{"compound": "Zr2TiMoSi8", "space_group": "P2", "method": "DFT-PBE", "mean bond length at the Zr site for 10-fold coordination [Å]": 2.786}
{"compound": "ZrTi3Ge4Si4", "space_group": "C222", "method": "DFT-r2SCAN", "mean bond length at the Zr site for 10-fold coordination [Å]": 2.807}
{"compound": "ordered Zr0.75Ti0.25GeSi", "space_group": "C222", "method": "DFT-r2SCAN", "mean bond length at the Zr site for 10-fold coordination [Å]": 2.856}